Calculated properties

trigonal ordered ZnS0.5Te0.5 [P3m1, #156], +1.2% (11-20) biaxial strain; DFT-r2SCAN; softest optical mode frequency at q = 0 (negative if unstable) 29.98 1/cm
Ga3Al2PAs4 [R3m]; PET-MAD-S 1.6 (machine-learned potential); mean atomic volume 22.3 Å3/atom
FeCr2S4 [C2/m]; DFT-r2SCAN; softest optical mode frequency at q = 0 (negative if unstable) 101.2 1/cm
rhombohedral Nb2Ti3Mn [R-3m, #166]; DFT-HSE06 (remark: doubtful: the k-mesh, or the interpolation on it, may be too coarse); D(E) averaged from about 0.2 eV below to about 0.2 eV above EF 0.552 states/eV per atom
tetragonal NaCa2SbO [P4/mmm, #123]; DFT-HSE06; computed smallest valence-to-conduction band gap at the same k-point 1.385 eV
K2ScBO4 [I-4]; optPBE-vdW; formation enthalpy -2.62 eV/atom
PtZnGa [P-62m]; DFT-PBEsol; formation enthalpy -0.48 eV/atom
cubic ordered BaHf0.5Zr0.5O3 [Fm-3m, #225], -3% (001) biaxial strain; BEEF-vdW; mean atomic volume 14.4 Å3/atom